Calculated properties

RbLiSO4 (P63)
functional: MACE-MPA-0 (machine-learned potential)
G_H: 18.53 GPa
Hill-averaged Young's modulus: 47.34 GPa
stiffness matrix element C11: 54.80 GPa
stiffness matrix element C12: 25.99 GPa
stiffness matrix element C13: 21.47 GPa
stiffness matrix element C33: 72.53 GPa

SiC (P6_3/mmc)
functional: rev-vdW-DF2
theoretical density: 3.933 g/cc
avg. NN distance r_NN: 2.038 Å
a: 2.868 Å
c-axis lattice parameter: 4.753 Å
shortest Si nearest-neighbor distance: 2.038 Å
measured: SiC (6H, P63mc): density 3210 kg/m³ (300 K)

Ti3Co2Al2 (C2/m), -1.5% biaxial strain in the (001) plane
functional: DFT (PBEsol)
volume per atom: 13.6 Å³ per atom

Ba2SrZr3O9 (Cmmm)
functional: RPBE
remark: doubtful
hole effective mass m_h* harmonically averaged over directions: 1.298 m_0

Zn2InAl3O8 (R-3m)
functional: r2SCAN meta-GGA
theoretical direct band gap: 3.615 eV

Sr2NdIn (Fm-3m)
functional: PET-OMat-S (machine-learned potential)
ΔE_f: 0.02 eV per atom

Ba2S3 (I41md), +4.5% uniaxial strain along [001]
functional: GLLB-SC
remark: doubtful
electron effective mass: 0.66 m_0

W2CrO9 (P4/mmm), in the unit cell of W2MoO9
functional: LAK
DOS within ~0.4 eV of E_F: 0.343 states/eV per atom
degree of spin polarisation around E_F: 13.82 %
highest spin magnetic moment among all atomic sites: 0.207 Bohr magnetons

CsRbGe2Cl6 (Pm)
functional: DFT (PBEsol)
relative permittivity ε_r (electronic contribution, averaged over directions): 3.068
mean long-wavelength refractive index: 1.752

PbMgSSe (R3m), at 4 GPa
functional: DFT (PBE)
volume per atom: 25.8 Å³ per atom

Ga3Al2P3As2 (R3m)
functional: DFT (PBEsol)
remark: without LO-TO splitting
highest Γ-point phonon frequency: 445 cm^-1

AlGa3P4 (P-43m)
functional: DFT (PBEsol)
volume per atom: 20.2 Å³ per atom

Ir4Pd4GeSi7 (Pm)
functional: r2SCAN meta-GGA
a: 6.099 Å
unit-cell parameter b: 3.528 Å
c-axis lattice parameter: 10.96 Å
theoretical density: 10.31 g/cc
avg. NN distance r_NN: 2.412 Å
conventional-cell β: 90.43 deg

B2 WMo (Pm-3m), -1.5% uniaxial strain along [111]
functional: EAM (force field)
volume per atom: 15.8 Å³ per atom

MoSi2C3 (P3m1), +0.5% biaxial strain in the (0001) plane
functional: r2SCAN meta-GGA
theoretical E_gap: 0.00 eV

Ti2IrNiSi2 (P21/m), -0.75% uniaxial strain along [001]
functional: DFT (PBE)
remark: doubtful: the average over energy may be far from the value at the Fermi level itself, and can even change the other way
DOS within ~0.4 eV of E_F: 0.676 states/eV per atom